{"formula": "monoclinic ordered Sn0.5Ge0.5S0.5Se1.5", "sg": "Pm", "xc": "rev-vdW-DF2", "mean atomic volume [Å³/atom]": 23.7}
{"formula": "BAlSbAs", "sg": "P1", "case": "neutral As-on-Sb antisite (next to 2 Al and 2 B), 48-atom cell, from the pure elements", "xc": "PET-OMAD-S (machine-learned potential)", "defect formation enthalpy ΔH_f [eV]": -0.52}
{"formula": "tetragonal CHf5N4(110) surface", "sg": "I4/m", "case": "5.1 Å slab", "xc": "r2SCAN meta-GGA", "density of states within about 0.2 eV of the Fermi energy [states/eV per atom]": 0.280}
{"formula": "tetragonal GaRu3", "sg": "I4/mmm", "xc": "r2SCAN+rVV10", "remark": "doubtful: it includes the strain energy of another functional's geometry", "formation enthalpy [eV atom⁻¹]": 0.00}
{"formula": "CdHgZnSe3", "sg": "P3m1", "case": "(11-20) surface, 10.5 Å film", "xc": "HSE06 hybrid DFT", "theoretical minimum direct energy gap [eV]": 1.871}
{"formula": "triclinic CdGeO7SiSn", "sg": "P1", "xc": "PBE+D3", "remark": "doubtful: it includes the strain energy of another functional's geometry", "mixing enthalpy with respect to C2 CdSnGe2O7 and C2 CdSnSi2O7 [meV/atom]": 2.531}
{"formula": "orthorhombic Si2TaY", "sg": "Pmc21", "xc": "SevenNet-0 (machine-learned potential)", "formation enthalpy [eV atom⁻¹]": -0.60}
{"formula": "D03 TaW3", "xc": "PET-MAD-S 1.6 (machine-learned potential)", "VRH shear modulus G [GPa]": 107.6, "E_VRH [GPa]": 275.9, "alloy formation energy referenced to the Im-3m phases of tantalum and tungsten [meV/atom]": -64.72, "Hill-averaged Poisson ratio": 0.283, "polycrystalline longitudinal elastic wave velocity v_l [km/s]": 4.372, "transverse elastic wave velocity in the polycrystal [km/s]": 2.406}
{"formula": "orthorhombic MgPb(100) surface", "sg": "Pmma", "case": "8.0 Å slab", "xc": "DFT (PBEsol)", "remark": "doubtful: the k-mesh, or the interpolation on it, may be too coarse", "density of states within about 0.2 eV of the Fermi energy [states/eV per atom]": 0.637}
{"formula": "PbGeF4", "sg": "P21", "xc": "r2SCAN+rVV10", "remark": "doubtful: it relaxed to a cell whose proportions differ from the given one's by over 8%", "directionally averaged hole effective mass (harmonic mean) [m_0]": 3.692}
{"formula": "CdBe4SSe4", "sg": "Imm2", "case": "neutral Se vacancy (3-fold site), 30-atom cell, from the pure elements", "xc": "DFT (PBE)", "defect formation enthalpy ΔH_f [eV]": 3.21}
{"formula": "monoclinic Ga2O3(100) surface", "case": "17.9 Å slab", "xc": "DFT (PBEsol)", "surface energy [J/m²]": 0.60}
{"formula": "monoclinic AlGaInO6Sc", "sg": "Cm", "xc": "DFT (PBE)", "electron band mass [m_0]": 0.33}
{"formula": "rhombohedral ordered InP0.2As0.6Sb0.2", "sg": "R3m", "xc": "DFT (PBEsol)", "remark": "without LO-TO splitting", "highest phonon wavenumber at q = 0 (without LO–TO splitting) [cm⁻¹]": 299}
{"formula": "Al5P4As", "sg": "I-4", "case": "(100) surface, 17.6 Å film", "xc": "DFT (PBE)", "mean nearest-neighbor separation [Å]": 2.375, "film thickness (nucleus to nucleus) [Å]": 16.77, "shortest interatomic distance [Å]": 2.314}
{"formula": "trigonal InLiTe2(11-20) surface", "sg": "P3m1", "case": "11.3 Å slab", "xc": "r2SCAN meta-GGA", "CBM depth below vacuum [eV]": 4.29}